HSE06-D3(BJ)//r2SCAN+rVV10 with a ωB97M-V cluster correction gives the reaction O-WF5* + ZnEt2 → O-WEtF4* + ZnEtF (ligand swap with a co-reactant; following O-H* + WF6 → O-WF5* + HF; the grafted W is bonded to one O of the surface) on α-cristobalite SiO2(101) with single silanols (one OH per surface Si) at 4.9 per nm² (1.63 nm² surface cell) (remark: not checked against measurements; a higher saddle may lie on the way) an activation barrier (from the adsorbed state) of 0.66 eV, a transition-state energy (relative to the separated reactants) of -0.08 eV, a reverse barrier (from the adsorbed products) of 1.27 eV and an overall barrier (largest rise from any state to a later one, desorption included) of 1.70 eV.
rev-vdW-DF2//r2SCAN+rVV10 predicts that the reaction Si-H* + TiI4 → Si-TiI3* + HI on Si(100)-(2×1) with two H per dimer, one on each dimer atom (1.18 nm² supercell) (remark: r2SCAN+rVV10 missed its lab check on barriers) has an activation barrier (from the adsorbed state) of 1.64 eV and a transition-state energy (relative to the separated reactants) of 1.18 eV.